At the DFT-r2SCAN level, Zr4InGaC2 in P-6m2 shows a free-carrier plasma frequency of 3.79 eV, a r.m.s. Fermi speed of 5.93 ×10⁵ m/s, a λ × ρ0 of 21.0 ×10⁻¹⁶ Ω m², a plasma frequency along the direction where it is lowest of 1.44 eV, a maximum plasma frequency of 4.52 eV and a best-axis ρλ of 15.1 ×10⁻¹⁶ Ω m².

At the DFT-r2SCAN level, Ce2EuF4S2 in I4/mmm shows an average volume per atom of 18 Å³ per atom.